DFT results

With r²SCAN, we obtain for tetragonal YScRh<sub>2</sub> (#123) a Re(ε) at 633 nm of -4.7 and an ε<sub>2</sub> at 633 nm of 9.6. Calculations on rhombohedral LiLa<sub>2</sub>Al<sub>3</sub> (#166) with r²SCAN yield a V<sub>zz</sub>(Li) of -0.02 ×10²¹ V/m², a V<sub>zz</sub>(La) of 10.3 ×10²¹ V/m², an electric field gradient asymmetry η at the lanthanum nucleus of 0.00, an absolute value of the nuclear quadrupole coupling constant of lanthanum of 51.5 MHz, a maximum lanthanum nuclear quadrupole resonance (NQR) frequency of 11.0 MHz and a V<sub>zz</sub>(Al) of 1.90 ×10²¹ V/m².